Calculated properties

formula  space group  case  method  result
monoclinic HfO2  P21/c  C on O's site next to La on Hf's site, charge 0, spin 1/2, on the O site with 4 Hf at a mean 2.20 Å, about C1 symmetry, nucleus: O with 1 C at 1.40 Å and 3 Hf at 2.21 to 2.38 Å, 1.4 Å from the atom with the most spin  PBEsol on HSE06 geometries  isotropic hyperfine interaction with the oxygen-17 nucleus -9.62 MHz; A_dip(¹⁷O) (A∥ = A_iso + 2A_dip) -31.7 MHz; quadrupolar coupling constant χ of oxygen-17 -6.59 MHz; net spin within the atom's Voronoi cell 0.189 electrons
m-ZrO₂  -  Nb_Zr-V_O pair, charge 0, spin 1/2, on the O site with 4 Zr at a mean 2.21 Å, about C1 symmetry, nucleus: O with 1 Nb at 2.04 Å and 2 Zr at 2.07 to 2.14 Å, 2.04 Å from the atom with the most spin  PBEsol on HSE06 geometries  isotropic hyperfine interaction with the oxygen-17 nucleus 2.98 MHz; A_dip(¹⁷O) (A∥ = A_iso + 2A_dip) -4.27 MHz; net spin within the atom's Voronoi cell 0.047 electrons
alpha-Al₂O₃  #167  Os_Al defect, charge 0, spin 1/2, about C3 symmetry, nucleus: O with 3 Al at 1.82 to 1.96 Å and 1 Os at 2.02 Å, 2.02 Å from the atom with the most spin, mean of 3 alike  HSE06 hybrid DFT  isotropic hyperfine interaction with the oxygen-17 nucleus -2.56 MHz; A_dip(¹⁷O) (A∥ = A_iso + 2A_dip) -5.25 MHz; quadrupolar coupling constant χ of oxygen-17 -3.19 MHz; η_Q 0.80; net spin within the atom's Voronoi cell 0.034 electrons; local p-channel spin population (PAW-sphere projection) 0.015 electrons